GaN, nitrogen-site phosphorus next to a fluorine interstitial defect (P_N–F_i), charge 0, spin 1/2, about Cs symmetry, nucleus: Ga with 4 N at 1.96 to 1.98 Å, 3.18 Å from the atom with the most spin / r2SCAN on HSE06 geometries (remark: this charge is never the stable one; rough, as it's sensitive to the k-mesh; the isotropic part lacks core polarization; in a test radical the isotropic part was over 25% off the all-electron value) / Fermi contact term for ⁶⁹Ga: -6.61 MHz / axial hyperfine coupling constant b of ⁶⁹Ga (with A∥ = a + 2b): 0.42 MHz
monoclinic Ga2O3, gallium vacancy (VGa), charge +1, spin 1, on the Ga site with 4 O at a mean 1.84 Å, about C1 symmetry, nucleus: Ga with 4 O at 1.80 to 1.99 Å, 6.39 Å from the atom with the most spin / r2SCAN on HSE06 geometries (remark: a lower, rearranged state exists; the state is in doubt; the isotropic part lacks core polarization; in a test radical the isotropic part was over 25% off the all-electron value) / Fermi contact term for ⁶⁹Ga: -18.5 MHz / axial hyperfine coupling constant b of ⁶⁹Ga (with A∥ = a + 2b): 0.70 MHz
ZnGaInO4 in P2/m, no. 10, gallium-site iridium (IrGa), Ga and Zn ordered in rows, charge +3, spin 1/2, about Cs symmetry, nucleus: Ga with 4 O at 1.85 to 1.94 Å, 3.24 Å from the atom with the most spin / DD-PBE0 on HSE06 geometries (remark: the isotropic part lacks core polarization) / Fermi contact term for ⁶⁹Ga: -3.21 MHz / axial hyperfine coupling constant b of ⁶⁹Ga (with A∥ = a + 2b): 0.29 MHz
zinc-blende GaAs in F-43m, vacancy of Ga next to interstitial H, charge 0, spin 1, about Cs symmetry, nucleus: Ga with 4 As at 2.44 to 2.47 Å, 2.44 Å from the atom with the most spin, mean of 2 alike / HSE06 (remark: the ground state is unsure; the isotropic part lacks core polarization) / Fermi contact term for ⁶⁹Ga: -27.8 MHz / axial hyperfine coupling constant b of ⁶⁹Ga (with A∥ = a + 2b): 1.72 MHz